Computed values

Pt₁₀AuAlP₂ [Pmmm], neutral P-site vacancy, 28-atom simulation cell, with respect to the elemental phases; PW91 (remark: doubtful: it includes the strain energy of another functional's geometry); formation energy: 2.72 eV
Mg5ZnO6 [Cmmm], neutral O vacancy (site 4 of 4), 24-atom cell, from the pure elements; SevenNet-l3i5 (machine-learned potential); formation energy: 5.45 eV
Cr3Si-type triniobium aluminide, neutral Al-site vacancy, in the aluminum-rich limit, using a cell of 32 atoms; DFT-PBEsol; formation energy: 4.03 eV
ordered Mg₀.₁₂₅Cd₀.₃₇₅Zn₀.₅O [P3m1], neutral Zn self-interstitial, 32-atom simulation cell, with respect to the elemental phases; RPBE (remark: doubtful: it includes the strain energy of another functional's geometry); formation energy: 3.00 eV
MgSn₂Br₆ [P3̄1m], neutral Br-site vacancy, 27-atom simulation cell, with respect to the elemental phases; PET-OMat-S (machine-learned potential); formation energy: 2.33 eV
Ga₂Se₂S [P1], neutral S-on-Se antisite defect (site 3 of 4), 30-atom simulation cell, with respect to the elemental phases; PET-OMAD-S (machine-learned potential); formation energy: -0.21 eV
SnSi5C4Ge2 [P3m1], neutral Ge vacancy (3-fold site), 48-atom cell, from the pure elements; DFT-PBE (remark: doubtful); formation energy: -1.78 eV
Zn₆S₅Se [P3m1], neutral Zn-site vacancy (site 6 of 6), 36-atom simulation cell, with respect to the elemental phases; PET-MAD-S 1.6+D3(BJ) (machine-learned potential); formation energy: 4.68 eV
ordered In₀.₂₅Ga₀.₃₇₅Al₀.₃₇₅N [Pm], neutral In-site vacancy (site 1 of 2), 32-atom simulation cell, with respect to the elemental phases; DFT-PBEsol; formation energy: 5.80 eV
WMo3S4Se4 [P3m1], neutral Mo vacancy (next to 3 S and 3 Se), 36-atom cell, from the pure elements; PBE+D3(BJ); formation energy: 5.73 eV
zinc-blende cadmium oxide, neutral O-site vacancy, in the oxygen-rich limit, using a cell of 32 atoms; DFT (r2SCAN); formation energy: 2.60 eV
In₂Ga₅As₇ [P1], neutral In-site vacancy (site 2 of 2), 28-atom simulation cell, with respect to the elemental phases; PBE+D3(BJ) (remark: doubtful: it includes the strain energy of another functional's geometry); formation energy: 3.30 eV